| crystal | symmetry | case | method | remark | surface energy σ [J m⁻²] |
|---|---|---|---|---|---|
| α′-digallium trisulfide (010) | Cc | 6.6 Å thick | AM05 | doubtful: it includes the strain energy of another functional's geometry | 0.37 |